## IrRuNb2O8 (space group Cmmm)
SevenNet-0 (machine-learned potential) results
arithmetic mean of the Voigt and Reuss shear moduli: 58.95 GPa
Hill Young's modulus E_H: 161.7 GPa
ν (Hill average): 0.371
longitudinal sound speed in the polycrystalline material: 6.314 km s⁻¹
S-wave velocity of the polycrystalline material: 2.855 km s⁻¹
Debye temperature from elastic constants: 423.2 K

## BeAu (space group R-3m)
DFT-PBE results
remark: doubtful
arithmetic mean of the Voigt and Reuss shear moduli: 62.86 GPa
Hill Young's modulus E_H: 173.8 GPa

## Mg2SSe (space group P-4m2)
r2SCAN+D3(BJ) results
arithmetic mean of the Voigt and Reuss shear moduli: 19.28 GPa
Hill Young's modulus E_H: 52.03 GPa
C11: 90.91 GPa
C12: 32.24 GPa
C13: 50.67 GPa

## Al2GaP3 (space group P3m1)
DFT-PBEsol results
arithmetic mean of the Voigt and Reuss shear moduli: 48.00 GPa
Hill Young's modulus E_H: 121.5 GPa
C11: 159.4 GPa
C12: 54.52 GPa
C13: 44.87 GPa

## TiCs2BrI5 (space group I4mm)
DFT (LDA) results
arithmetic mean of the Voigt and Reuss shear moduli: 8.24 GPa
Hill Young's modulus E_H: 21.34 GPa
C11: 30.50 GPa
C12: 7.72 GPa
C13: 13.91 GPa

## B2 TlBr
PET-MAD-S 1.6 (machine-learned potential) results
arithmetic mean of the Voigt and Reuss shear moduli: 8.02 GPa
Hill Young's modulus E_H: 21.29 GPa
C11: 38.10 GPa
C12: 11.68 GPa
C44: 5.68 GPa
ν (Hill average): 0.327
measured: shear modulus = 8.9 GPa, Young's modulus = 24 GPa, C11 = 38.89 GPa (single crystal, 240 K), C12 = 14.58 GPa (cubic, single crystal, 298 K), C44 = 7.56 GPa (cubic, single crystal, 293 K), Poisson's ratio = 0.323 (CsCl type, single crystal, 298 K, Hill average of single-crystal constants, ultrasonic pulse)

## ReO3-type MoO3 (space group Pm-3m)
r2SCAN+SOC results
arithmetic mean of the Voigt and Reuss shear moduli: 122.9 GPa
Hill Young's modulus E_H: 313.3 GPa
C11: 587.5 GPa
C12: 53.38 GPa
C44: 68.71 GPa
ν (Hill average): 0.274

## Al2Sc3InN6 (space group P3m1)
PET-MAD-S 1.6 (machine-learned potential) results
arithmetic mean of the Voigt and Reuss shear moduli: 60.80 GPa
Hill Young's modulus E_H: 161.8 GPa
C11: 248.8 GPa
C12: 115.3 GPa
C13: 123.0 GPa
C33: 218.6 GPa

## Ti2ZrPb3O9 (space group Pm)
DFT-PBEsol results
arithmetic mean of the Voigt and Reuss shear moduli: 35.84 GPa
Hill Young's modulus E_H: 95.16 GPa

## Ta2HfMgO8 (space group P2), using the MgTiTa2O8 cell parameters
DFT-PBEsol results
arithmetic mean of the Voigt and Reuss shear moduli: 76.16 GPa
Hill Young's modulus E_H: 203.4 GPa
ν (Hill average): 0.335
longitudinal sound speed in the polycrystalline material: 5.921 km s⁻¹
S-wave velocity of the polycrystalline material: 2.947 km s⁻¹

## Cs2Ge2Cl3Br3 (space group Cm)
SevenNet-0 (machine-learned potential) results
arithmetic mean of the Voigt and Reuss shear moduli: 2.68 GPa
Hill Young's modulus E_H: 7.16 GPa
ν (Hill average): 0.335
longitudinal sound speed in the polycrystalline material: 1.796 km s⁻¹
S-wave velocity of the polycrystalline material: 0.895 km s⁻¹
Debye temperature from elastic constants: 89.26 K

## Nb3W3Al2 (space group Pmm2)
PET-MAD-S 1.6 (machine-learned potential) results
arithmetic mean of the Voigt and Reuss shear moduli: 103.1 GPa
Hill Young's modulus E_H: 258.2 GPa
ν (Hill average): 0.253
longitudinal sound speed in the polycrystalline material: 5.258 km s⁻¹
S-wave velocity of the polycrystalline material: 3.025 km s⁻¹
Debye temperature from elastic constants: 394.5 K

## Al4P2AsSb (space group P-42m)
MACE-MPA-0+D3(BJ) (machine-learned potential) results
arithmetic mean of the Voigt and Reuss shear moduli: 37.41 GPa
Hill Young's modulus E_H: 98.23 GPa
C11: 116.8 GPa
C12: 71.83 GPa
C13: 71.91 GPa
C33: 123.1 GPa

## AlSc2N3 (space group P-3m1)
SevenNet-0 (machine-learned potential) results
arithmetic mean of the Voigt and Reuss shear moduli: 105.7 GPa
Hill Young's modulus E_H: 276.7 GPa
C11: 392.1 GPa
C12: 183.5 GPa
C13: 148.6 GPa
C33: 425.0 GPa

## TaTiSi2 (space group P-6m2)
PET-OMAD-S (machine-learned potential) results
arithmetic mean of the Voigt and Reuss shear moduli: 72.32 GPa
Hill Young's modulus E_H: 188.8 GPa
ν (Hill average): 0.305
longitudinal sound speed in the polycrystalline material: 5.744 km s⁻¹
S-wave velocity of the polycrystalline material: 3.039 km s⁻¹
Debye temperature from elastic constants: 409.1 K

## SnZrBa2O6 (space group P4/mmm)
rigid-ion Morse (force field) results
arithmetic mean of the Voigt and Reuss shear moduli: 99.08 GPa
Hill Young's modulus E_H: 248.2 GPa
ν (Hill average): 0.252
longitudinal sound speed in the polycrystalline material: 6.691 km s⁻¹
S-wave velocity of the polycrystalline material: 3.851 km s⁻¹
Debye temperature from elastic constants: 523.0 K